Calculated properties

Calculations on the reaction GeCl2(g) + H* → GeHCl2* (insertion in a surface bond) at a surface Si atom on H-passivated Si(111) (cell cross-section 1.15 nm² parallel to the surface) with r2SCAN+rVV10 (remark: not checked against measurements) yield an activation energy from the adsorbed state of 1.03 eV, an ETS relative to separated reactants of 0.62 eV, a reverse barrier of 1.59 eV and an overall reaction barrier, maximum energy rise from any state to a subsequent state of 1.03 eV.
Calculations on F-covered Nb(110) at a coverage of 26.1 F atoms/nm², starting from the clean surface (simulation cell with a 0.92 nm² cross-section parallel to the surface) with r2SCAN+rVV10 (remark: a rebuilt layer, which a real surface needn't reach) yield a no. of broken back bonds (whole cell) of 11.
With optB88-vdW//rev-vdW-DF2, we obtain for the reaction TaI5* → TaI4* + I* on Si-terminated TaSi2(10-12) precovered with 6.5 CH3 per nm² (1.53 nm² cell) (remark: the same calculation in rev-vdW-DF2 missed its lab check on clean surfaces' barriers; the surface itself rearranges; the clean surface was searched harder than the layer; it binds differently on the clean surface; the clean surface's value is doubtful) a difference in gas-referenced transition-state energy between the covered and clean surfaces (covered − clean) of 1.60 eV.
Calculations on Ga on As's site next to Si on As's site in zinc-blende GaAs (space group F-43m) (charge +1, spin 1, about Cs symmetry, nucleus: As with 4 Ga at 2.43 to 2.47 Å, 4.03 Å from the atom with the most spin, mean of 2 alike) with PBEsol on HSE06 geometries (remark: the ground state is unsure; a mean over unlike nuclei or directions; not a gapped ground state in this method; the isotropic part lacks core polarization; in a test radical the isotropic part was over 25% off the all-electron value) yield an isotropic hyperfine coupling to arsenic-75 of 13.4 MHz and a ⁷⁵As dipolar hyperfine coupling A_dip (A∥ = A_iso + 2A_dip) of 7.77 MHz.
With HSE06 on r2SCAN geometries, we obtain for In2O3 (Ia-3) with Bi on 6.25% of the In sites (1.9×10²¹ cm⁻³) (periodic array of neutral dopants, site beside 6 O, at the undoped r2SCAN lattice, site symmetry -3, no spin-orbit coupling) (remark: not checked against measurements) a calculated bandgap of the undoped material of 2.587 eV.
With r2SCAN+rVV10, we obtain for a surface N atom (bonded to 2 H and 2 Si; donating an H bond to F, donating 2 H bonds to O; 1.3 Å below the adsorbate-free surface's top heavy atom) beside intact adsorbed MoF6 on OH/NH-terminated β-Si₃N₄(0001) with 6.0 OH nm⁻² and 6.0 NH nm⁻² (coverage 0.67 × 10¹⁴ cm⁻²) (remark: the surface is metastable, as it has a lower form; a bond of the surface opens) a minimum N–H bond length of 1.03 Å, a largest bond length d(N–H) of 1.04 Å, a minimum N–Si bond length of 1.82 Å, a largest bond length d(N–Si) of 1.83 Å, a min. donated HB length (H···O) of 1.87 Å and a d(H···F) of the donated H-bond of 2.18 Å.
With LAK on r2SCAN geometries, we obtain for a Zn atom (bonded to 4 O; 2.73 Å from the defect) at an O vacancy (charge 0; the missing O was bonded to 1 In and 3 Zn; nearest metals Zn at 1.7 Å, Zn at 1.8 Å, In at 2.2 Å, Zn at 2.7 Å and In at 3.0 Å) in In-Zn-O in the amorphous phase (In:Zn at. ratio 1:2) (remark: such values missed their lab check; a learned potential made the glass; it may ionize in a larger cell; includes a lasting rearrangement of the glass) a ⁶⁷Zn NMR quadrupolar coupling parameter C_Q of 20.9 MHz.
Calculations on the reaction SiH3N(CH3)2* → N(CH3)2* + SiH3* on Co/Si-terminated CoSi(100) precovered with 3.2 Me-amd per nm² (1.56 nm² cell, Me-amd: N,N'-dimethylacetamidinate) with harmonic transition-state theory on r2SCAN+rVV10//rev-vdW-DF2 (remark: the same calculation in rev-vdW-DF2 missed its lab check on clean surfaces' barriers; the layer has a lower arrangement that the search missed; the energy of spin polarization is rev-vdW-DF2's; only an estimate, as no saddle converged; the slab's lower magnetic state isn't used; may be too fast, as any rise to the separated fragments isn't counted) yield a common logarithm of the reaction probability per surface collision from the gas phase at 300 °C, layer blocking not included of -15.4.
With RPBE, we obtain for an N dangling bond (backed by two Si) near the interface of Si₃N₄ on the polar faces of GaN (3.3 Å into the amorphous Si3N4 from interface 1, the Ga face, (0001), of GaN against Si3N4, total charge 0, reaction: N• + H2 → N-H + H) (remark: one path at one site in one model; not checked against measurements) an energy of the reaction-path starting point relative to the neutral dangling bond and H₂ at infinite separation of 0.82 eV, a ΔETS vs. DB⁰ + H₂(g) of 0.98 eV, an energy change from the isolated neutral dangling bond and gaseous H₂ to the final state of 0.49 eV and a ΔE_rxn (separated reactants → separated products) of 0.15 eV.
With r²SCAN, we obtain for Al on Zr's site next to Ta on Zr's site in monoclinic ZrO2 (space group P21/c) (charge 0) a QTAIM charge of a single O atom 3.0 Å away from the defect centre of -1.39 e, a q_Bader(O) for one atom 3.1 Å from the defect center (lower of 2 distinct values at this distance) of -1.38 e, a Bader charge on a single O atom at 3.1 Å from the defect centre, the higher of 2 distinct values there of -1.27 e, a QTAIM charge of a single Zr atom 3.1 Å away from the defect centre of 2.67 e, a QTAIM charge of a single O atom 3.2 Å away from the defect centre of -1.33 e and a QTAIM charge of a single O atom 3.7 Å away from the defect centre of -1.40 e.
With BEEF-vdW on rev-vdW-DF2 geometries, we obtain for an ordered monolayer of the thiol C11H25NS (R-SH → RS* + ½ H2, R = 11-aminoundecyl) on bare Pt(111) (remark: this kind of calculation missed its lab check) a SAM packing density with the lowest energy per adsorbate (3.75 vs 4.28 vs 5) of 3.75 molecules/nm².
Calculations on Zr on Si's site next to interstitial H in alpha-quartz SiO2 (space group P3221) (net spin 1 μB at charge 0 and 0 μB at charge -1, in a metastable form at charge -1) with HSE (remark: one charge is never the lowest (negative U); such values missed their lab check) yield a structural relaxation energy of the q = 0 state from the atomic positions of the q = -1 state of 3.00 eV and a structural relaxation energy of the q = -1 state from the atomic positions of the q = 0 state of 2.80 eV.
Calculations on a Zn atom (bonded to 4 O at 1.94 to 2.02 Å) in amorphous In-Ga-Zn oxide (In:Ga:Zn = 2:1:3) (defect-free, quenched sample 5) with HSE06 on r2SCAN geometries (remark: such values missed their lab check; a learned potential made the glass) yield a ⁶⁷Zn NMR quadrupolar coupling parameter C_Q of -20.1 MHz.
Calculations on the gas-phase ion-pair formation e⁻ + SeMe(NiPr2) → SeMe⁻ + NiPr2⁺ (rearranged) + e⁻ with CCSD(T)//ωB97X-D3(BJ) (remark: not checked against measurements) yield a thermochemical threshold Eth(0 K) of 4.97 eV.
Calculations on decomposition of adsorbed WO(C₆H₆) to adsorbed WO and adsorbed C₆H₆ on the W(110) surface with RPBE//rev-vdW-DF2 (remark: an adsorbate's ring lies on the surface, and has nearly left its metal) yield an energy barrier for the surface reaction from the adsorbed initial state of 0.78 eV.
Calculations on N₂H₄* dissociation to 2 NH₂* on Ir(111) pre-covered with 7.8 F atoms/nm² (1.03 nm² of surface per periodic cell) with harmonic transition-state theory on r2SCAN+rVV10//rev-vdW-DF2 (remark: the same calculation in rev-vdW-DF2 missed its lab check on clean surfaces' barriers; any barrier to entering the layer is left out) yield a common logarithm of the reaction probability per surface collision from the gas phase at 300 °C, layer blocking not included of 0.0.
Calculations on an In atom (bonded to 6 O; 3.39 Å from the defect) at interstitial H (charge -1; as H on metal; nearest metals Ga at 1.6 Å, Zn at 1.8 Å, Ga at 2.9 Å, Ga at 3.2 Å and In at 3.4 Å) in In-Ga-Zn oxide (amorphous, 3:2:1 metal atomic ratio) with LAK on r2SCAN geometries (remark: such values missed their lab check, which had only other elements; a learned potential made the glass; usually not the lowest form at this charge) yield a quadrupole coupling constant C_Q of ¹¹⁵In of 141 MHz.
Calculations on an O atom (bonded to 1 In and 2 Ga; 2.48 Å from the defect) at an O vacancy holding one H (charge -1; as H on metal; the missing O was bonded to 3 In and 1 Ga; nearest metals In at 1.9 Å, In at 2.0 Å, Ga at 2.1 Å, In at 2.7 Å and Ga at 3.7 Å) in In-Ga-O in the amorphous phase (In:Ga at. ratio 3:1) with r²SCAN (remark: not checked against measurements; a learned potential made the glass; it may ionize in a larger cell; metals trap two of the electrons, and in HSE06 such forms are almost never as stable as charge +1; without the cell's charged background, about 0.2 eV higher per unit of positive charge; with the core hole its sign may differ) yield an O 1s BE shift (initial state only) vs. mean O BE of the defect-free film of -0.46 eV and an initial-state contribution to the O 1s binding energy shift, referenced to the same atom with no defect present of 0.09 eV.
With HSE, we obtain for an interstitial H atom near the interface of Al₂O₃ with In₀.₅Ga₀.₅As(110) (8.0 Å into the In0.5Ga0.5As from interface 2, the lower (110) face of In0.5Ga0.5As against Al2O3, bonded to 1 As at charge +1, bonded to 1 Ga at charge -1) (remark: one site in one model; one charge is only metastable; its depth differs with its charge; this method missed its lab check; includes rebonding) a mass-weighted structural difference between the equilibrium geometries in charge states +1 and -1 of 11.5 amu^½ Å.
Calculations on substitutional F on the O site in amorphous Ga-Zn-O (Ga:Zn = 1:2) (charge state +1, fluoride ion, bond lengths F–Ga 1.85 Å and F–Zn 2.07 Å) with r²SCAN (remark: a learned potential made the glass) yield a highest harmonic wavenumber of the defect with the host atoms frozen of 473 cm^-1 and a Bader effective charge of that F of -0.79 e.
With HSE06 on r2SCAN geometries, we obtain for an In atom (bonded to 6 O; 3.93 Å from the defect) at an O vacancy (charge +2; the missing O was bonded to 2 In and 1 Ga; nearest metals Ga at 2.0 Å, In at 2.2 Å, In at 2.6 Å, In at 3.0 Å and Ga at 3.4 Å) in In-Ga-O in the amorphous phase (In:Ga at. ratio 2:1) (remark: such values missed their lab check, which had only other elements; a learned potential made the glass) a quadrupole coupling constant C_Q of ¹¹⁵In of -151 MHz.
Calculations on INT2 for cleavage of the Si-Si bond of the silicon model cluster Si(OH)₃-SiH₂SiH₃ by F⁻ in aqueous solution (3 further explicit waters, etchant at 1 mol/L, associative path; at this point: with the bond broken and a new group on the center) with B3LYP-D4/C-PCM yield an interatomic distance r(Si-Si) for the bond to the departing group of 4.047 Å, a silicon–fluorine distance in the new bond of 1.616 Å and a bond angle between the newly attached and departing groups of 155 degrees.
With harmonic transition-state theory on optB88-vdW//rev-vdW-DF2, we obtain for the reaction cyclo[CH2CH2CH2CHCHCH]* → chd* + H* on Si/Ti-terminated Ti5Si3(0001) (chd: 1,3-cyclohexadiene) (remark: the same calculation in rev-vdW-DF2 missed its lab check on barriers; the program warned about an electronic state) a lg(k_fwd/s⁻¹) at 200 °C of 6.5, a lg(k_fwd/s⁻¹) at 300 °C of 7.6, a lg(k_fwd/s⁻¹) at 400 °C of 8.3 and a common logarithm of the rate constant of the back reaction in s⁻¹ per site, at 300 °C and unit coverages of -1.8.
Calculations on gaseous HNsBu2 (name: di-sec-butylamine) with G0W0@ωB97X-D3(BJ)//ωB97X-D3(BJ) yield an ionisation energy of occupied level 13, counted from the highest, degenerate levels grouped of 15.2 eV, an ionisation energy of occupied level 14, counted from the highest, degenerate levels grouped of 15.8 eV, an ionisation energy of occupied level 15, counted from the highest, degenerate levels grouped of 16.6 eV and an ionisation energy of occupied level 16, counted from the highest, degenerate levels grouped of 19.0 eV.